Q: What does r2SCAN+rVV10 give for the reaction Ru(tmm)(CO)3 → Ru(tmm)(CO)2* + CO* (Ru(tmm)(CO)3 = tricarbonyl(trimethylenemethane)ruthenium) at a full inhibitor layer of 3-hexyne (bound by hexyne → C6H9* + ½ H2; 3.0 per nm²), less one molecule per cell, on bare platinum(111) (1.67 nm² supercell)?
A: The Bader net atomic charge of the reacting Pt at the saddle point is 0.08 e, the Bader net atomic charge of the reacting Ru at the saddle point is 0.73 e and the Bader net atomic charge of the reacting C at the saddle point is 1.01 e.